| crystal | symmetry | system | theory | result |
|---|---|---|---|---|
| cubic perovskite TlCoF3 | - | at 300 K | r²SCAN+U | frequency below which heat is carried in 100 nm grains (50%) 131 cm-1; frequency below which heat is carried in 100 nm grains (90%) 284 cm-1 |
| BaS3 | P21212, no. 18 | at 300 K | r²SCAN+rVV10 | lattice thermal conductivity (a) 0.99 W/(m K); lattice thermal conductivity (b) 0.95 W/(m K); lattice thermal conductivity (c) 0.98 W/(m K) |